First-principles data

At the r²SCAN+rVV10 level, In2SbSe5 [Cmmm] shows a D_calc of 6.25 g cm⁻³, an energy relative to the most stable decomposition products of 119 meV atom⁻¹, a cohesive energy of the solid of 3.10 eV atom⁻¹ and a Fermi-level density of states of 0.27 per eV per atom.